First-principles data

SnGeSi2O8 [Imm2], +1.5% uniaxial strain along [010]; rSCAN; harmonic mean of the directional hole effective masses 1.414 m0
AlBN2 [P-6m2], at 6 GPa; r2SCAN meta-GGA; harmonic mean of the directional hole effective masses 1.773 m0
Zn2STe [R3m]; Stillinger-Weber (force field); lowest optical phonon frequency at Γ (imaginary shown as negative) 84.84 1/cm
CaMgO2 [Ama2]; DFT (PBE); theoretical bandgap energy 3.1 eV
cubic tungsten trioxide; HSE06@PBE; theoretical Eg (direct) 3.225 eV; vs experiment: WO3 (P21/c): smallest direct gap = 3.5 eV (direct optical gap, photoelectrochemical)
Ga2Al2As3Bi [Pm], +0.5% uniaxial strain parallel to [100]; DFT (PBE); a-axis length 7.279 Å; b-axis length 4.176 Å; c 7.267 Å; ρ 5.006 g/cc; average nearest-neighbor distance ⟨dNN⟩ 2.525 Å; minimum first-shell distance around Al 2.473 Å
ZrCoBi [F-43m], +4.5% biaxial strain in the (110) plane, other dimensions held; CHGNet 0.3.0 (machine-learned potential); E_strain 58.20 meV per atom; mean in-plane normal stress in the tension-positive convention 8.535 GPa
HfZrTi2O8 [Pm], +2% uniaxial strain along [001]; DFT (PBEsol); electron band mass 1.01 m0
TiSeTe, 2D slab, fixed MoSeTe cell; DFT (PBE) (remark: doubtful); workfunction 5.1 eV
Cd3SSe2 [Imm2]; PBE+D3(BJ); theoretical Eg (direct) 0.699 eV
Ge2HfTiO6 [Fm-3m], fixed Sn2HfTiO6 cell; r2SCAN meta-GGA; average nearest-neighbor distance ⟨dNN⟩ 2.141 Å; mean distance d_avg of the 12 nearest atoms from the Ge site 2.836 Å
In4SeS3 [P3m1]; DFT-LDA; harmonic mean of the directional hole effective masses 0.155 m0